Simulation summary

Q: What does DFT (r2SCAN) give for Hf₂ZrVN₄ (Pmmm)?
A: The polycrystalline longitudinal sound velocity is 6.874 km s⁻¹, the transverse sound velocity vt of the polycrystalline aggregate is 4.042 km s⁻¹ and the Debye characteristic temperature from elastic data is 594.9 K.

Q: What does PET-OMat-S (machine-learned potential) give for V₃GaC (Pm3̄m)?
A: The polycrystalline longitudinal sound velocity is 6.221 km s⁻¹, the transverse sound velocity vt of the polycrystalline aggregate is 2.586 km s⁻¹ and the Debye characteristic temperature from elastic data is 374.4 K.

Task: estimate the optB88-vdW result for Sr₃SnS (Pm3̄m).
Answer: polycrystalline longitudinal sound velocity 4.250 km s⁻¹, transverse sound velocity vt of the polycrystalline aggregate 2.521 km s⁻¹ and Debye characteristic temperature from elastic data 252.3 K

Task: estimate the EAM (force field) result for ordered W₀.₅Mo₀.₅ (Fd3̄m).
Answer: polycrystalline longitudinal sound velocity 5.696 km s⁻¹, transverse sound velocity vt of the polycrystalline aggregate 3.071 km s⁻¹ and Debye characteristic temperature from elastic data 406.2 K

Q: What does MACE-MPA-0 (machine-learned potential) give for Mg₆NAsBi₂ (Fm3̄m)?
A: The polycrystalline longitudinal sound velocity is 3.995 km s⁻¹, the transverse sound velocity vt of the polycrystalline aggregate is 2.021 km s⁻¹ and the Debye characteristic temperature from elastic data is 243.4 K.

Q: What does DFT (r2SCAN) give for TiFe2In (P4/mmm) (remark: doubtful)?
A: The polycrystalline longitudinal sound velocity is 4.975 km s⁻¹, the transverse sound velocity vt of the polycrystalline aggregate is 2.831 km s⁻¹ and the Debye characteristic temperature from elastic data is 377.0 K.

Task: estimate the SevenNet-l3i5 (machine-learned potential) result for Tl2LiAlH6 (Fm-3m).
Answer: polycrystalline longitudinal sound velocity 2.339 km s⁻¹, transverse sound velocity vt of the polycrystalline aggregate 1.013 km s⁻¹ and Debye characteristic temperature from elastic data 146.8 K

Q: What does PET-OMat-S (machine-learned potential) give for Lu3PbC (Pm-3m) (on the lattice of Lu3SnC)?
A: The polycrystalline longitudinal sound velocity is 3.978 km s⁻¹, the transverse sound velocity vt of the polycrystalline aggregate is 2.422 km s⁻¹ and the Debye characteristic temperature from elastic data is 286.6 K.

In the lab, InSb (F-43m) at ambient pressure shows a longitudinal speed of sound of 3.4 km/s and a transverse speed of sound of 1.91 km/s (293 K). In the lab, InSb (zincblende, F-43m) at ambient pressure shows a Debye temperature of 200 K (0 K).
Task: estimate the MACE-MPA-0 (machine-learned potential) result for B1 InSb (at a pressure of 1 GPa).
Answer: polycrystalline longitudinal sound velocity 3.332 km s⁻¹, transverse sound velocity vt of the polycrystalline aggregate 1.672 km s⁻¹ and Debye characteristic temperature from elastic data 183.9 K

Task: estimate the EAM (force field) result for MgPt₂ (Fd3̄m).
Answer: polycrystalline longitudinal sound velocity 4.113 km s⁻¹, transverse sound velocity vt of the polycrystalline aggregate 1.928 km s⁻¹ and Debye characteristic temperature from elastic data 253.3 K

Q: What does MACE-MPA-0 (machine-learned potential) give for Ta2MoOs (Fm-3m) (on the lattice of Ta2MoFe)?
A: The polycrystalline longitudinal sound velocity is 6.179 km s⁻¹, the transverse sound velocity vt of the polycrystalline aggregate is 3.118 km s⁻¹ and the Debye characteristic temperature from elastic data is 415.8 K.

Task: estimate the PET-OMat-S (machine-learned potential) result for Sr₂AgSb (Fm3̄m).
Answer: polycrystalline longitudinal sound velocity 3.356 km s⁻¹, transverse sound velocity vt of the polycrystalline aggregate 1.962 km s⁻¹ and Debye characteristic temperature from elastic data 204.4 K

Task: estimate the PET-MAD-S 1.6 (machine-learned potential) result for Sr2Au6Pb (Fm-3m).
Answer: polycrystalline longitudinal sound velocity 2.566 km s⁻¹, transverse sound velocity vt of the polycrystalline aggregate 0.994 km s⁻¹ and Debye characteristic temperature from elastic data 114.7 K

Q: What does PET-MAD-S 1.6 (machine-learned potential) give for LaHg₂Cd (Fm3̄m)?
A: The polycrystalline longitudinal sound velocity is 2.849 km s⁻¹, the transverse sound velocity vt of the polycrystalline aggregate is 1.291 km s⁻¹ and the Debye characteristic temperature from elastic data is 148.7 K.

Task: estimate the SevenNet-l3i5 (machine-learned potential) result for Mn₂₃Si₆ (Fm3̄m) (at a pressure of 1.5 GPa).
Answer: polycrystalline longitudinal sound velocity 6.454 km s⁻¹, transverse sound velocity vt of the polycrystalline aggregate 3.356 km s⁻¹ and Debye characteristic temperature from elastic data 490.6 K

Task: estimate the DFT (r2SCAN) result for V₇AlN₂ (Fm3̄m).
Answer: polycrystalline longitudinal sound velocity 7.631 km s⁻¹, transverse sound velocity vt of the polycrystalline aggregate 3.632 km s⁻¹ and Debye characteristic temperature from elastic data 531.5 K

Q: What does PET-OMat-S (machine-learned potential) give for SrAg₅ (F4̄3m)?
A: The polycrystalline longitudinal sound velocity is 3.093 km s⁻¹, the transverse sound velocity vt of the polycrystalline aggregate is 1.344 km s⁻¹ and the Debye characteristic temperature from elastic data is 162.6 K.

Q: What does hybrid DFT (HSE06) give for Fe₂Pt₂PdMn₂Ni (C2/m) (remark: doubtful: it relaxed to a cell whose proportions differ from the given one's by over 8%)?
A: The polycrystalline longitudinal sound velocity is 4.294 km s⁻¹, the transverse sound velocity vt of the polycrystalline aggregate is 1.969 km s⁻¹ and the Debye characteristic temperature from elastic data is 270.8 K.

Q: What does DFT (r2SCAN) give for CdCoO₂ (P4/mmm)?
A: The polycrystalline longitudinal sound velocity is 5.800 km s⁻¹, the transverse sound velocity vt of the polycrystalline aggregate is 2.901 km s⁻¹ and the Debye characteristic temperature from elastic data is 427.9 K.

Task: estimate the EAM (force field) result for ZrFePt₄ (F4̄3m).
Answer: polycrystalline longitudinal sound velocity 4.117 km s⁻¹, transverse sound velocity vt of the polycrystalline aggregate 1.817 km s⁻¹ and Debye characteristic temperature from elastic data 243.3 K

Q: What does PET-OMat-S (machine-learned potential) give for MnNi₃S₄ (P4̄3m)?
A: The polycrystalline longitudinal sound velocity is 4.275 km s⁻¹, the transverse sound velocity vt of the polycrystalline aggregate is 2.247 km s⁻¹ and the Debye characteristic temperature from elastic data is 289.8 K.

Task: estimate the DFT-PBEsol result for TiFeNi2 (I4/mmm) (on the lattice of TiFePt2) (remark: doubtful).
Answer: polycrystalline longitudinal sound velocity 4.547 km s⁻¹, transverse sound velocity vt of the polycrystalline aggregate 2.750 km s⁻¹ and Debye characteristic temperature from elastic data 375.4 K

Q: What does MACE-MPA-0 (machine-learned potential) give for Sc₄P₃Bi (Pm3̄m) (in the unit cell of Y₄P₃Bi)?
A: The polycrystalline longitudinal sound velocity is 4.160 km s⁻¹, the transverse sound velocity vt of the polycrystalline aggregate is 2.623 km s⁻¹ and the Debye characteristic temperature from elastic data is 293.6 K.

Q: What does vdW-DF3-opt2 give for Ba₂ZnSeO₆ (Fm3̄m)?
A: The polycrystalline longitudinal sound velocity is 5.470 km s⁻¹, the transverse sound velocity vt of the polycrystalline aggregate is 2.890 km s⁻¹ and the Debye characteristic temperature from elastic data is 410.4 K.

Q: What does SevenNet-0 (machine-learned potential) give for TiTaMn₄ (F4̄3m)?
A: The polycrystalline longitudinal sound velocity is 5.056 km s⁻¹, the transverse sound velocity vt of the polycrystalline aggregate is 1.882 km s⁻¹ and the Debye characteristic temperature from elastic data is 270.4 K.

Q: What does DFT-PBEsol give for Cr₂TaNbC₄ (P2/m)?
A: The polycrystalline longitudinal sound velocity is 7.677 km s⁻¹, the transverse sound velocity vt of the polycrystalline aggregate is 4.501 km s⁻¹ and the Debye characteristic temperature from elastic data is 695.7 K.

Task: estimate the DFT-PBEsol result for W₂CoPtNi₂ (P4mm).
Answer: polycrystalline longitudinal sound velocity 5.122 km s⁻¹, transverse sound velocity vt of the polycrystalline aggregate 2.587 km s⁻¹ and Debye characteristic temperature from elastic data 368.4 K

Task: estimate the SevenNet-0 (machine-learned potential) result for TiMo₃ (Fm3̄m) (at a pressure of 5 GPa).
Answer: polycrystalline longitudinal sound velocity 5.664 km s⁻¹, transverse sound velocity vt of the polycrystalline aggregate 1.909 km s⁻¹ and Debye characteristic temperature from elastic data 259.3 K

Task: estimate the DFT-PBEsol result for Co₆Al₅Si (Cmmm).
Answer: polycrystalline longitudinal sound velocity 7.001 km s⁻¹, transverse sound velocity vt of the polycrystalline aggregate 3.687 km s⁻¹ and Debye characteristic temperature from elastic data 550.6 K

Q: What does N12 give for BeCu₃O₄ (P4̄3m) (remark: doubtful: the cell is unstable against strain in DFT)?
A: The polycrystalline longitudinal sound velocity is 6.569 km s⁻¹, the transverse sound velocity vt of the polycrystalline aggregate is 3.079 km s⁻¹ and the Debye characteristic temperature from elastic data is 481.8 K.

Task: estimate the MACE-MPA-0 (machine-learned potential) result for NaPbMnH₆ (F4̄3m).
Answer: polycrystalline longitudinal sound velocity 3.320 km s⁻¹, transverse sound velocity vt of the polycrystalline aggregate 1.859 km s⁻¹ and Debye characteristic temperature from elastic data 278.4 K

Task: estimate the EAM (force field) result for Ti6PdPt (Pm-3).
Answer: polycrystalline longitudinal sound velocity 4.809 km s⁻¹, transverse sound velocity vt of the polycrystalline aggregate 1.933 km s⁻¹ and Debye characteristic temperature from elastic data 251.8 K